hydroxylated m-HfO₂(-111) (2.3 terminal OH/nm², 2.3 bridging OH/nm²), reaction [C6H6N]* + HfCl4 → Cl* + [C6H6N]HfCl3 at a full inhibitor layer of aniline (bound by aniline + OH* → C6H6N* + H2O; 4.6 per nm²), less one molecule per cell,, 1.31 nm² surface unit cell by rev-vdW-DF2//r2SCAN+rVV10 (remark: not checked against measurements) → reaction energy before product desorption, relative to the separated reactants -0.32 eV, reaction energy between isolated reactants and isolated products 0.36 eV